At the PBE0-D3(BJ)//ωB97X-D3(BJ) level, the ligand-exchange pathway from Al(C₂H₅)(CH₃)Cl + Zn(C₂H₅)₂ to Al(C₂H₅)₂Cl + Zn(C₂H₅)(CH₃) in the gas phase (remark: not checked against measurements; the saddle lies below the separated products) shows an activation enthalpy ΔH‡ at 298 K for the singlet pathway from isolated reactants of -61.9 kJ/mol. At the r2SCAN-D4//PBE0-D3(BJ) level, the gas-phase reaction CF2C(OH)CHC(CF3)OH → CF2CCHC(CF3)O + H2O (remark: the same calculation in ωB97M-V missed its lab check on main-group barriers) shows an activation enthalpy ΔH‡ at 298 K, one step of 165.0 kJ/mol. According to ωB97M-V//ωB97X-D3(BJ), the gas-phase ligand exchange MoCp2Cl2 + Al(CH3)3 → Mo(CH3)Cp2Cl + Al(CH3)2Cl (remark: not checked against measurements; spin-contaminated; a far lower saddle may exist) has an activation enthalpy ΔH‡ at 298 K for the singlet pathway from isolated reactants of 23.1 kJ/mol. At the r2SCAN-D4//ωB97X-D3(BJ) level, the gas-phase silylation YCp3 + SiH4 → Y(SiH3)Cp2 + CpH (remark: not checked against measurements; the saddle lies below the separated products) shows an activation enthalpy ΔH‡ at 298 K for the singlet pathway from isolated reactants of 97.5 kJ/mol. At the ωB97M-V//ωB97X-D3(BJ) level, the gas-phase abstraction Sc(MeCp)3 + OH → Sc(cyclo[C(CH2)CHCHCHCH])(MeCp)2 + H2O (remark: this method missed its lab check on activation energies; the saddle lies below the separated products) shows an activation enthalpy at 298 K relative to the separated reactants on the doublet surface of -172.9 kJ/mol. At the PBE0-D3(BJ)//ωB97X-D3(BJ) level, the gas-phase protolysis Ni(CH2CHCH2)Cp + CH3C(O)OH → Ni(CH3C(O)O)Cp + CH3CHCH2 (remark: the same calculation in ωB97M-V missed its lab check on activation energies) shows an enthalpy of activation at 298 K (triplet pathway, from separated reactants) of 21.9 kJ/mol. At the PW6B95-D3(BJ)//ωB97X-D3(BJ) level, the gas-phase oxidative addition Ir(EtCp)(CO) + CH3OH → IrH(CH3O)(EtCp)(CO) (remark: the same calculation in ωB97M-V missed its lab check on activation energies; strong spin-orbit coupling is left out) shows an activation enthalpy ΔH‡ at 298 K for the singlet pathway from isolated reactants of -38.1 kJ/mol. At the r2SCAN-D4//ωB97X-D3(BJ) level, the vapor-phase conversion of ZrCl₄ to Zr(CH₃CH(CH₃)O)Cl₃ by protonolysis with CH₃CH(CH₃)OH (byproduct HCl) (remark: the same calculation in ωB97M-V missed its lab check on activation energies; the saddle lies below the separated products) shows an activation enthalpy ΔH‡ at 298 K for the singlet pathway from isolated reactants of -15.0 kJ/mol. According to PBE0-D3(BJ)//ωB97X-D3(BJ), the gas-phase protolysis Pt(CH3)2Cp(OH) + H2O → Pt(CH3)Cp(OH)2 + CH4 (remark: the same calculation in ωB97M-V missed its lab check on activation energies; part of the path wasn't followed, so the barrier may be higher) has an activation enthalpy ΔH‡ at 298 K for the singlet pathway from isolated reactants of 157.3 kJ/mol. According to PBE0-D3(BJ)//ωB97X-D3(BJ), the reaction of Hf(CH₃O)₄ with CH₃CH₂OH to form Hf(CH₃CH₂O)(CH₃O)₃ and CH₃OH in the gas phase (remark: the same calculation in ωB97M-V missed its lab check on activation energies; the saddle lies below the separated products) has an activation enthalpy ΔH‡ at 298 K for the singlet pathway from isolated reactants of -22.9 kJ/mol. According to ωB97M-V//ωB97X-D3(BJ), the vapor-phase conversion of Ir(CH₂CHCH₂)(CO)₂ into Ir(CH₂CHCH₂)(C₂H₅)I(CO)₂ via CH₃CH₂I oxidative addition (remark: this method missed its lab check on activation energies; backside and radical paths weren't searched) has an activation enthalpy ΔH‡ at 298 K for the singlet pathway from isolated reactants of 139.5 kJ/mol. According to PW6B95-D3(BJ)//ωB97X-D3(BJ), the reaction of WCl₂F₃ with HF to form WClF₄ and HCl in the gas phase (remark: the same calculation in ωB97M-V missed its lab check on activation energies; the saddle lies below the separated products; strong spin-orbit coupling is left out) has an activation enthalpy at 298 K relative to the separated reactants on the doublet surface of -16.7 kJ/mol. At the CCSD(T)//ωB97X-D3(BJ) level, the gas-phase protolysis GeCl3OCH3 + CH3OH → GeCl2(OCH3)2 + HCl (remark: the same calculation in ωB97M-V missed its lab check on activation energies; its basis overbinds saddles with such heavy atoms, so the barrier is probably too low) shows an activation enthalpy ΔH‡ at 298 K for the singlet pathway from isolated reactants of 59.2 kJ/mol. According to r2SCAN-D4//ωB97X-D3(BJ), the gas-phase addition of HBr to MoO₂Cl₂ to form MoO(OH)BrCl₂ (remark: not checked against measurements) has an activation enthalpy ΔH‡ at 298 K for the singlet pathway from isolated reactants of 39.8 kJ/mol. According to r2SCAN-D4//ωB97X-D3(BJ), the gas-phase ligand exchange Cu(acac)2 + SiH(CH3)3 → CuH(acac) + Si(CH3)3(OC(CH3)(CHC(CH3)(O))) (acac: acetylacetonate) (remark: not checked against measurements; the saddle lies below the separated products) has an activation enthalpy at 298 K relative to the separated reactants on the doublet surface of 90.7 kJ/mol. At the CCSD(T)//ωB97X-D3(BJ) level, the gas-phase protolysis TaBr4I + HI → TaBr3I2 + HBr (remark: the same calculation in ωB97M-V missed its lab check on activation energies; its basis overbinds saddles with such heavy atoms, so the barrier is probably too low) shows an activation enthalpy ΔH‡ at 298 K for the singlet pathway from isolated reactants of 13.3 kJ/mol. According to PBE0-D3(BJ)//ωB97X-D3(BJ), the gas-phase reaction Ni(dmap)2 + CH₃ → Ni(CH₃N(CH₂)CH₂CH(CH₃)O)(dmap) + CH₄ (dmap: 1-dimethylamino-2-propoxide) (remark: the same calculation in ωB97M-V missed its lab check on activation energies; spin-contaminated) has an activation enthalpy at 298 K relative to the separated reactants on the doublet surface of 31.2 kJ/mol. According to ωB97M-V//ωB97X-D3(BJ), the gas-phase protolysis Hf(NH2)Cl3 + NH3 → Hf(NH2)2Cl2 + HCl (remark: this method missed its lab check on activation energies; the saddle lies below the separated products) has an activation enthalpy ΔH‡ at 298 K for the singlet pathway from isolated reactants of 72.5 kJ/mol. According to CCSD(T)//ωB97X-D3(BJ), the reaction of Sn(CH₃O)(CH₃)₃ with CH₃OH to form Sn(CH₃O)₂(CH₃)₂ and CH₄ in the gas phase (remark: the same calculation in ωB97M-V missed its lab check on activation energies; its basis overbinds saddles with such heavy atoms, so the barrier is probably too low) has an activation enthalpy ΔH‡ at 298 K for the singlet pathway from isolated reactants of 107.9 kJ/mol. At the r2SCAN-D4//ωB97X-D3(BJ) level, the reaction of Pt(CH₃O)₂F₄ with CH₃OH to form Pt(CH₃O)₃F₃ and HF in the gas phase (remark: the same calculation in ωB97M-V missed its lab check on activation energies; strong spin-orbit coupling is left out) shows an enthalpy of activation at 298 K (triplet pathway, from separated reactants) of 77.4 kJ/mol. According to PW6B95-D3(BJ)//ωB97X-D3(BJ), the gas-phase protolysis Al(CH3CH(CH3)O)(CH3)I + HI → Al(CH3CH(CH3)O)I2 + CH4 (remark: the same calculation in ωB97M-V missed its lab check on activation energies) has an activation enthalpy ΔH‡ at 298 K for the singlet pathway from isolated reactants of 19.6 kJ/mol. At the PW6B95-D3(BJ)//ωB97X-D3(BJ) level, the gas-phase reaction Al(CH₃CH(CH₃)O)(CH₃)₂ + CH₃SH → Al(CH₃S)(CH₃)₂ + CH₃CH(CH₃)OH (remark: the same calculation in ωB97M-V missed its lab check on activation energies; the saddle lies below the separated products) shows an activation enthalpy ΔH‡ at 298 K for the singlet pathway from isolated reactants of -23.4 kJ/mol. At the CCSD(T)//ωB97X-D3(BJ) level, the ligand-exchange pathway from InF₃ + SiH₂Cl₂ to InHF₂ + SiHCl₂F in the gas phase (remark: not checked against measurements; its basis overbinds saddles with such heavy atoms, so the barrier is probably too low) shows an activation enthalpy ΔH‡ at 298 K for the singlet pathway from isolated reactants of -10.3 kJ/mol. According to PBE0-D3(BJ)//ωB97X-D3(BJ), the gas-phase reaction Mo((CH3)3CN)2(N(CH3)2)2 + SiH3OH → Mo((CH3)3CN)2(N(CH3)2)(OSiH3) + HN(CH3)2 (second reactant: a molecular model of a lone silanol, in its smallest model; surface modeled: silica) (remark: not checked against measurements) has an activation enthalpy ΔH‡ at 298 K for the singlet pathway from isolated reactants of -18.4 kJ/mol. At the PW6B95-D3(BJ)//ωB97X-D3(BJ) level, the formation of [RhH(acac)F] from [Rh(acac)] and HF by gas-phase oxidative addition (acac: acetylacetonate) (remark: the same calculation in ωB97M-V missed its lab check on activation energies; a ground state's spin is unsure) shows an activation enthalpy ΔH‡ at 298 K for the singlet pathway from isolated reactants of -7.5 kJ/mol. According to PW6B95-D3(BJ)//ωB97X-D3(BJ), the reaction of Si(OCH₃)₄ with CH₃CH₂OH to form Si(OCH₂CH₃)(OCH₃)₃ and CH₃OH in the gas phase (remark: the same calculation in ωB97M-V missed its lab check on activation energies) has an activation enthalpy ΔH‡ at 298 K for the singlet pathway from isolated reactants of 78.9 kJ/mol. According to PBE0-D3(BJ)//ωB97X-D3(BJ), the reaction of SiF₄ with HBr to form SiBrF₃ and HF in the gas phase (remark: the same calculation in ωB97M-V missed its lab check on activation energies) has an activation enthalpy ΔH‡ at 298 K for the singlet pathway from isolated reactants of 148.7 kJ/mol. At the PW6B95-D3(BJ)//ωB97X-D3(BJ) level, the gas-phase addition W((CH3)3CN)2(N(CH3)2)2 + HCl → W((CH3)3CNH)((CH3)3CN)(N(CH3)2)2Cl (remark: not checked against measurements) shows an activation enthalpy ΔH‡ at 298 K for the singlet pathway from isolated reactants of -34.1 kJ/mol. According to PW6B95-D3(BJ)//ωB97X-D3(BJ), the gas-phase abstraction Mo(PhMe)2 + H → Mo(cyclo[C(CH2)CHCHCHCHCH])(PhMe) + H2 (remark: the same calculation in ωB97M-V missed its lab check on activation energies) has an activation enthalpy at 298 K relative to the separated reactants on the doublet surface of 20.7 kJ/mol. At the ωB97M-V//ωB97X-D3(BJ) level, the gas-phase addition MoO2(acac)2 + N2H4 → MoO(NH2NH)(acac)2(OH) (acac: acetylacetonate) (remark: not checked against measurements; part of the path wasn't followed, so the barrier may be higher) shows an activation enthalpy ΔH‡ at 298 K for the singlet pathway from isolated reactants of 108.7 kJ/mol. According to PW6B95-D3(BJ)//ωB97X-D3(BJ), the gas-phase protolysis W(OH)3Cl2 + H2O → W(OH)4Cl + HCl (remark: the same calculation in ωB97M-V missed its lab check on activation energies; the saddle lies below the separated products; a structure keeps a stray imaginary mode; strong spin-orbit coupling is left out) has an activation enthalpy at 298 K relative to the separated reactants on the doublet surface of 15.3 kJ/mol. At the r2SCAN-D4//ωB97X-D3(BJ) level, the protolytic ligand exchange Zr(N(CH₃)₂)4 + N₂H₄ → Zr(N(CH₃)₂)3(NH₂NH) + HN(CH₃)₂ in the gas phase (remark: the same calculation in ωB97M-V missed its lab check on activation energies) shows an activation enthalpy ΔH‡ at 298 K for the singlet pathway from isolated reactants of -25.6 kJ/mol.